First-principles data

Mg5Se4S [Immm], Se on S's site, in the growth that favours it most
functional: r²SCAN with HSE06 band edges
formation energy in the 0 charge state with the Fermi level at the valence band maximum: -0.06 eV

ordered AlAs₀.₅P₀.₅ [#115], As_Al center, at the defect's most favorable μ limit
functional: r²SCAN with HSE06 band edges
formation energy in the +2 charge state with the Fermi level at the valence band maximum: -0.21 eV
formation energy in the +1 charge state with the Fermi level at the valence band maximum: 0.44 eV
formation energy in the 0 charge state with the Fermi level at the valence band maximum: 1.61 eV
formation energy in the -1 charge state with the Fermi level at the valence band maximum: 4.04 eV
formation energy in the -2 charge state with the Fermi level at the valence band maximum: 6.34 eV

Cr2Pd6Cu [Fmmm]
functional: r2SCAN
atomic volume: 14 A^3/atom

Ba₂CaH₆P₄O₁₆(0 1 1) slab [#14], outermost layer H (out of BaHO₂), subsurface BaO₂ (out of BaHO₂) and HO, from the bulk band edges
functional: HSE06
valence band maximum below the vacuum level: 7.5 eV

4H-SiC, C_Si-Oᵢ associate
functional: HSE06
remark: C_Si–O_i(+3) can rearrange into a lower defect; the host may rearrange around C_Si–O_i(+3); C_Si–O_i(+1) can rearrange into a lower defect; C_Si–O_i can rearrange into a lower defect
trap level E_t − E_v (+/3+): 0.14 eV
trap depth E_c − E_t (+/3+): 3.00 eV

NaErCl4 [P2/c], (110) surface, ending in Cl over Cl, from the bulk band edges
functional: HSE06
remark: 4f levels left out
E_vac − E_CBM: 3.0 eV

SnAg₂TeS₂ [#44], N_S center, at the defect's most favorable μ limit
functional: r²SCAN+rVV10 with HSE06 band edges
formation energy in the +1 charge state with the Fermi level at the valence band maximum: 3.74 eV
formation energy in the 0 charge state with the Fermi level at the valence band maximum: 3.49 eV
formation energy in the -1 charge state with the Fermi level at the valence band maximum: 4.03 eV

SnMnGeO₆(1 0 0) slab [#102], outermost layer 2 O, subsurface O, from the bulk band edges
functional: r²SCAN+U
E_vac − E_CBM: 6.7 eV